DFT results

When a thin film exposing the (100) face of TiCo2Al2 (approx. thickness 11 Å, Ge instead of the outermost Al) is calculated with PBEsol, the density of states within about 0.2 eV of the Fermi energy is 0.806 states/eV per atom, the degree of spin polarisation around EF is -1.18 % and the largest atomic spin magnetic moment is 0.753 μB. We ran HSE12 on Ca4PdN2 in Cmcm and found that its theoretical largest energy gap near the Fermi level is 0.739 eV and its theoretical HOMO-LUMO gap is 0.739 eV.